Within r2SCAN+rVV10, non-crystalline Si₀.₅₉Mg₀.₂₈Zr₀.₀₈Y₀.₀₅O₁.₃₄N₀.₂₃₇ (remark: a learned potential made the glass; this method failed its lab check; its conductivities tend to be low) is found to have a κ_AF at 100 K of 0.457 W/m-K, a κ_AF at 150 K of 0.658 W/m-K, a κ_AF at 200 K of 0.798 W/m-K, a κ_AF at 250 K of 0.897 W/m-K, a κ_AF at 400 K of 1.06 W/m-K and a κ_AF at 500 K of 1.12 W/m-K.
non-crystalline 67.9SiO₂·16.7Al₂O₃·6.8B₂O₃·8.6TiO₂ was studied in r2SCAN+rVV10 (remark: a learned potential made the glass; the cells have voids; this method failed its lab check; its conductivities tend to be low), where its κ_AF at 100 K equals 0.436 W/m-K, its κ_AF at 150 K equals 0.611 W/m-K, its κ_AF at 200 K equals 0.735 W/m-K, its κ_AF at 250 K equals 0.824 W/m-K, its κ_AF at 400 K equals 0.982 W/m-K and its κ_AF at 500 K equals 1.04 W/m-K.
Within r2SCAN+rVV10, non-crystalline Ge₅₀Si₁₄Te₁₅Se₂₁ (remark: a learned potential made the glass; this method failed its lab check; its conductivities tend to be low) is found to have a κ_AF at 100 K of 0.180 W/m-K, a κ_AF at 150 K of 0.195 W/m-K, a κ_AF at 200 K of 0.201 W/m-K, a κ_AF at 250 K of 0.204 W/m-K, a κ_AF at 400 K of 0.208 W/m-K and a κ_AF at 500 K of 0.209 W/m-K.
Within r2SCAN+rVV10, amorphous In81Ga19 oxide (remark: a learned potential made the glass; this method failed its lab check; its conductivities tend to be low) is found to have a κ_AF at 100 K of 0.454 W/m-K, a κ_AF at 150 K of 0.596 W/m-K, a κ_AF at 200 K of 0.694 W/m-K, a κ_AF at 250 K of 0.760 W/m-K, a κ_AF at 400 K of 0.860 W/m-K and a κ_AF at 500 K of 0.889 W/m-K.
non-crystalline 75.8SiO₂·14.3TiO₂·6B₂O₃·3.8Al₂O₃ was studied in r2SCAN+rVV10 (remark: a learned potential made the glass; this method failed its lab check; its conductivities tend to be low), where its κ_AF at 100 K equals 0.434 W/m-K, its κ_AF at 150 K equals 0.598 W/m-K, its κ_AF at 200 K equals 0.712 W/m-K, its κ_AF at 250 K equals 0.795 W/m-K, its κ_AF at 400 K equals 0.945 W/m-K and its κ_AF at 500 K equals 1.00 W/m-K.
non-crystalline Si₀.₆₉Y₀.₃₁O₁.₃₄₂N₀.₃₃₅ was studied in r2SCAN+rVV10 (remark: a learned potential made the glass; this method failed its lab check; its conductivities tend to be low), where its κ_AF at 100 K equals 0.404 W/m-K, its κ_AF at 150 K equals 0.561 W/m-K, its κ_AF at 200 K equals 0.672 W/m-K, its κ_AF at 250 K equals 0.752 W/m-K, its κ_AF at 400 K equals 0.894 W/m-K and its κ_AF at 500 K equals 0.945 W/m-K.
non-crystalline Si₁₈Te₁₅Se₃₉S₂₈ was studied in r2SCAN+rVV10 (remark: a learned potential made the glass; this method failed its lab check; its conductivities tend to be low), where its κ_AF at 100 K equals 0.121 W/m-K, its κ_AF at 150 K equals 0.128 W/m-K, its κ_AF at 200 K equals 0.132 W/m-K, its κ_AF at 250 K equals 0.134 W/m-K, its κ_AF at 400 K equals 0.137 W/m-K and its κ_AF at 500 K equals 0.138 W/m-K.
non-crystalline (In₂O₃)₀.₅₁₆(SnO₂)₀.₃₈₇(Ga₂O₃)₀.₀₉₇ was studied in r2SCAN+rVV10 (remark: a learned potential made the glass; this method failed its lab check; its conductivities tend to be low), where its κ_AF at 100 K equals 0.444 W/m-K, its κ_AF at 150 K equals 0.581 W/m-K, its κ_AF at 200 K equals 0.676 W/m-K, its κ_AF at 250 K equals 0.741 W/m-K, its κ_AF at 400 K equals 0.842 W/m-K and its κ_AF at 500 K equals 0.872 W/m-K.
Within r2SCAN+rVV10, non-crystalline Si₁₉Sb₄₃Te₁₀Se₂₈ (remark: a learned potential made the glass; this method failed its lab check; its conductivities tend to be low) is found to have a κ_AF at 100 K of 0.125 W/m-K, a κ_AF at 150 K of 0.130 W/m-K, a κ_AF at 200 K of 0.133 W/m-K, a κ_AF at 250 K of 0.134 W/m-K, a κ_AF at 400 K of 0.136 W/m-K and a κ_AF at 500 K of 0.136 W/m-K.
non-crystalline 40.7In₂O₃·51.9ZnO·7.4Al₂O₃ was studied in r2SCAN+rVV10 (remark: a learned potential made the glass; this method failed its lab check; its conductivities tend to be low), where its κ_AF at 600 K equals 0.847 W/m-K.
Within r2SCAN+rVV10, non-crystalline Si₀.₉₁Zr₀.₀₉O₁.₀₂₁N₀.₆₅₃ (remark: a learned potential made the glass; this method failed its lab check; its conductivities tend to be low) is found to have a κ_AF at 100 K of 0.419 W/m-K, a κ_AF at 150 K of 0.625 W/m-K, a κ_AF at 200 K of 0.778 W/m-K, a κ_AF at 250 K of 0.893 W/m-K, a κ_AF at 400 K of 1.10 W/m-K and a κ_AF at 500 K of 1.18 W/m-K.
non-crystalline 57SnO₂·27ZnO·16MgO was studied in r2SCAN+rVV10 (remark: a learned potential made the glass; this method failed its lab check; its conductivities tend to be low), where its κ_AF at 600 K equals 0.927 W/m-K.
amorphous Ga60Sn40 oxide was studied in r2SCAN+rVV10 (remark: a learned potential made the glass; this method failed its lab check; its conductivities tend to be low), where its κ_AF at 600 K equals 0.976 W/m-K.
amorphous Si18Ge13Se47Te22 was studied in r2SCAN+rVV10 (remark: a learned potential made the glass; this method failed its lab check; its conductivities tend to be low), where its κ_AF at 600 K equals 0.141 W/m-K.
Within r2SCAN+rVV10, non-crystalline 49SnO₂·40.6ZnO·4.2In₂O₃·6.2GeO₂ (remark: a learned potential made the glass; this method failed its lab check; its conductivities tend to be low) is found to have a κ_AF at 100 K of 0.454 W/m-K, a κ_AF at 150 K of 0.596 W/m-K, a κ_AF at 200 K of 0.692 W/m-K, a κ_AF at 250 K of 0.758 W/m-K, a κ_AF at 400 K of 0.861 W/m-K and a κ_AF at 500 K of 0.892 W/m-K.
Within r2SCAN+rVV10, non-crystalline 70.1HfO₂·29.9Y₂O₃ (remark: a learned potential made the glass; this method failed its lab check; its conductivities tend to be low) is found to have a κ_AF at 600 K of 0.998 W/m-K.
Within r2SCAN+rVV10, non-crystalline Si₇₂N₂₈ (at.%, density 2.377 g/cm³) (remark: a learned potential made the glass; this method failed its lab check; its conductivities tend to be low) is found to have a κ_AF at 600 K of 0.881 W/m-K.
Within r2SCAN+rVV10, non-crystalline La₄₀O₆₀ (at.%) (remark: a learned potential made the glass; this method failed its lab check; its conductivities tend to be low) is found to have a κ_AF at 600 K of 0.792 W/m-K.
non-crystalline Sb₂₉Se₇₁ was studied in r2SCAN+rVV10 (remark: a learned potential made the glass; this method failed its lab check; its conductivities tend to be low), where its κ_AF at 100 K equals 0.138 W/m-K, its κ_AF at 150 K equals 0.146 W/m-K, its κ_AF at 200 K equals 0.149 W/m-K, its κ_AF at 250 K equals 0.151 W/m-K, its κ_AF at 400 K equals 0.152 W/m-K and its κ_AF at 500 K equals 0.153 W/m-K.
non-crystalline As₄₈Sb₁₄Se₃₈ was studied in r2SCAN+rVV10 (remark: a learned potential made the glass; this method failed its lab check; its conductivities tend to be low), where its κ_AF at 100 K equals 0.132 W/m-K, its κ_AF at 150 K equals 0.140 W/m-K, its κ_AF at 200 K equals 0.143 W/m-K, its κ_AF at 250 K equals 0.144 W/m-K, its κ_AF at 400 K equals 0.146 W/m-K and its κ_AF at 500 K equals 0.147 W/m-K.
Within r2SCAN+rVV10, non-crystalline Ge₁₅Si₂₁Te₅₆Se₈ (remark: a learned potential made the glass; this method failed its lab check; its conductivities tend to be low) is found to have a κ_AF at 100 K of 0.114 W/m-K, a κ_AF at 150 K of 0.119 W/m-K, a κ_AF at 200 K of 0.121 W/m-K, a κ_AF at 250 K of 0.122 W/m-K, a κ_AF at 400 K of 0.123 W/m-K and a κ_AF at 500 K of 0.124 W/m-K.
Within r2SCAN+rVV10, non-crystalline Zr₀.₈Mg₀.₁₂Sr₀.₀₈O₁.₆₄₃N₀.₁₀₅ (remark: a learned potential made the glass; this method failed its lab check; its conductivities tend to be low) is found to have a κ_AF at 100 K of 0.480 W/m-K, a κ_AF at 150 K of 0.683 W/m-K, a κ_AF at 200 K of 0.826 W/m-K, a κ_AF at 250 K of 0.925 W/m-K, a κ_AF at 400 K of 1.08 W/m-K and a κ_AF at 500 K of 1.12 W/m-K.
non-crystalline 38.9In₂O₃·33.3MgO·27.8SiO₂ was studied in r2SCAN+rVV10 (remark: a learned potential made the glass; this method failed its lab check; its conductivities tend to be low), where its κ_AF at 100 K equals 0.401 W/m-K, its κ_AF at 150 K equals 0.537 W/m-K, its κ_AF at 200 K equals 0.631 W/m-K, its κ_AF at 250 K equals 0.695 W/m-K, its κ_AF at 400 K equals 0.793 W/m-K and its κ_AF at 500 K equals 0.823 W/m-K.
Within r2SCAN+rVV10, amorphous Ge27Se26Te26S21 (remark: a learned potential made the glass; this method failed its lab check; its conductivities tend to be low) is found to have a κ_AF at 600 K of 0.131 W/m-K.